Computed values

Sr4Cl7F (P-43m)
functional: LDA
remark: doubtful: the cell and its end members may not have kept one structure
energy of mixing from SrF2 and SrCl2 in the Fm-3m structure: 66.98 meV/atom